{"compound": "4H-silicon carbide", "space_group": "#186", "system": "nearest-neighbor V_C–B_Si pair, 4H polytype, charge 0, spin 1/2, on the hexagonal site of C and the quasi-cubic site of Si, about Cs symmetry, nucleus: B with 3 C at 1.63 to 1.64 Å, part of the defect, 3.54 Å from the atom with the most spin", "method": "r²SCAN on HSE06 geometries", "e²qQ/h for ¹¹B [MHz]": 4.04, "site spin magnetisation (Voronoi-cell integration) [electrons]": 0.003}
{"compound": "Ruddlesden-Popper Sr3Ti2O7 with 1 Hf for Ti in 2 formula units", "system": "stress-free, space group C2, the ideal Ruddlesden-Popper cell's axes a ≤ b, single domain at 0 K and fixed strain", "method": "PBEsol", "remark": "the same calculation in r2SCAN+rVV10 missed its lab check; the cell is polar, so this may be a frozen ferroelectric's response; its symmetry isn't settled", "effective dielectric constant along the b axis over a ±1 MV/cm field range": 118, "induced polarization ΔP along b at E = 1 MV/cm [μC/cm2]": 10.36, "b-axis energy storage density (ESD) at 1 MV/cm [J/cm³]": 3.83}
{"compound": "Zr on W's site beside a vacancy of Se in free-standing monolayer 2H-WSe2", "method": "rev-vdW-DF2", "remark": "not checked against measurements", "pairing energy for neutral pair from neutral constituents (positive = bound) [eV]": 0.19}
{"compound": "Al₂O₃ in the amorphous state", "system": "reaction Al-O + NH3 → Al-NH2 + H-O of one molecule with one Al-O bond, representative scissile bond of 1.77 Å, attacked Al center 4-fold coordinated by O, departing O 3-fold by Al, angled 115° and 118° from that bond", "method": "PBE0-D3(BJ) on r²SCAN+rVV10 geometries", "remark": "a learned potential made the glass; the attacked bond doesn't fully break; a higher saddle may lie on the way", "calculated Γ-point band gap of the cell at the transition state [eV]": 5.56}
{"compound": "gas-phase reaction ZnCl(OSiH3) → Zn(OSiH3) + Cl", "method": "a collision-limit estimate on ωB97M(2)//PBE0-D3(BJ)", "remark": "not checked against measurements", "upper bound on log10(k∞/s⁻¹) at 200 °C": -30.8, "upper bound on log10(k∞/s⁻¹) at 300 °C": -22.5, "upper bound on log10(k∞/s⁻¹) at 400 °C": -16.7}
{"compound": "reaction SiCl₂(NH₂)(g) + e⁻ → SiCl₂⁺(g) + NH₂(g) + 2e⁻", "method": "PBE0-D3(BJ)//ωB97X-D3(BJ)", "remark": "not checked against measurements", "Eth (thermochemical, 0 K) [eV]": 12.29}
{"compound": "gas-phase dissociative electron attachment e⁻ + nPrNH2 → NH2CH2CH2⁻ + CH3", "system": "parent molecule: propylamine", "method": "ωB97M-V//ωB97X-D3(BJ)", "remark": "not checked against measurements", "Eth (thermochemical, 0 K) [eV]": 3.55}
{"compound": "an isolated pair of neutral Cl and W atoms", "system": "lowest electronic state found, relative to the separate atoms", "method": "scalar-relativistic MP2", "remark": "not checked against measurements; lacks spin-orbit coupling, which matters here", "interatomic potential at 1 Å [eV]": 129.5, "interatomic potential at 1.1 Å [eV]": 82.37, "interatomic potential at 1.2 Å [eV]": 52.01, "interatomic potential at 1.3 Å [eV]": 32.19, "interatomic potential at 1.4 Å [eV]": 19.35, "interatomic potential at 1.5 Å [eV]": 10.83}
{"compound": "gas-phase dissociative ionization e⁻ + Si(tBu)Cl2 → Si(tBu)Cl⁺ + Cl + 2 e⁻", "method": "CCSD(T)//ωB97X-D3(BJ)", "remark": "not checked against measurements", "Eth (thermochemical, 0 K) [eV]": 11.49}
{"compound": "gas-phase reaction SiMe3(OEt) → SiMe3(OH) + C2H4", "method": "transition-state theory on PBE0-D3(BJ)", "remark": "not checked against measurements", "log10(k∞/s⁻¹) at 200 °C": -15.7, "log10(k∞/s⁻¹) at 300 °C": -10.6, "log10(k∞/s⁻¹) at 400 °C": -6.9}
{"compound": "V_O at the 180° domain wall parallel to (110) in the polar orthorhombic Pca2₁ phase of Hf₀.₅Zr₀.₅O₂", "system": "with the tetragonal pattern reversed and the polar layers in register, cations ordered in planes that alternate along c, charge +2, defect at (0.25, 0.25, 0.25) of the non-polar parent's cell, 4-fold O site, one defect per 74 Å² of wall, wall moving with oxygen crossing the cation plane", "method": "HSE06 on r²SCAN+rVV10 geometries", "remark": "not checked against measurements; depends on the cell's width; a lower path may be missing; uncorrected for its images' field, which can attract the wall", "barrier to the wall stepping through the defect in the more favourable direction [eV]": 0.540, "barrier to the wall stepping through the defect in the less favourable direction [eV]": 0.592, "highest overall energy barrier for domain-wall motion past the defect in the easier direction [eV]": 0.540, "largest overall uphill energy for the domain wall to get past the defect, harder of the two directions [eV]": 0.592}
{"compound": "Si(111), with one H on each top Si atom, after replacing 2.6 H per nm² by Cl", "system": "removal of one surface atom as SiCl(g), 1.15 nm² cell", "method": "HSE06//r²SCAN+rVV10", "remark": "not checked against measurements; an upper bound", "removal energy at the easiest site found, with any ligands taken from the surface [eV]": 6.27}
{"compound": "InGaZnO₄ in the amorphous state", "system": "Ga atom (bonded to 5 O; to 4 O without the defect; 2.48 Å from the defect) at interstitial H (charge -1; as a hydroxyl; nearest metals Ga at 2.5 Å, Zn at 2.7 Å, In at 3.0 Å, In at 3.2 Å and Zn at 3.6 Å)", "method": "r²SCAN", "remark": "not checked against measurements; a learned potential made the glass; metals trap two of the electrons, and in HSE06 such forms are almost never as stable as charge +1; includes a lasting rearrangement of the glass; without the cell's charged background, about 0.2 eV higher per unit of positive charge; with the core hole its sign may differ", "Ga 1s binding energy shift in the initial-state approximation, relative to the Ga mean in the pristine film [eV]": 0.39, "initial-state ΔBE(Ga 1s) vs. the same atom without the defect [eV]": 0.24}
{"compound": "hydroxylated anatase TiO2(001), with 4.7 terminal OH per nm²", "system": "O atom (in C6H15O3Ti; bonded to C and Ti) of the adsorbed product of the step O-Ti(OiPr)3* + H2O → O-Ti(OH)(OiPr)2* + iPrOH (earlier: Ti(OiPr)4 binds at O-H and loses OiPr as iPrOH), coverage 0.78 per nm²", "method": "r²SCAN on r²SCAN+rVV10 geometries", "remark": "the real surface's full reconstruction is left out; the product may have lower forms", "Q_Bader of O (ground state) [e]": -1.12, "Bader charge on core-ionised O, counting the hole's positive charge [e]": -0.69, "number of electrons gained by the adsorbate on core-hole formation from Bader analysis, which overestimates the charge transfer": 0.26}
{"compound": "CCH₂CH₂C* dissociation to CCH₂CHC* + H* at the (111) surface of iridium", "method": "rev-vdW-DF2", "remark": "not checked against measurements", "reaction energy E_rxn, non-interacting separate adsorbates [eV]": 0.28}
{"compound": "cubic ruthenium aluminide (RuAl)", "space_group": "#221", "system": "(100) surface plane, slab thickness 17.9 Å, surface cell 1×1, ions relaxed, plane spacing d = 1.49 Å at the cut, as-cut terminations Ru and Al", "method": "r²SCAN", "remark": "r2SCAN probably overstates the clean faces' magnetism", "E_vac − EF (on the side cut with Ru outermost) [eV]": 4.2, "E_vac − EF (on the side cut with Al outermost) [eV]": 3.2}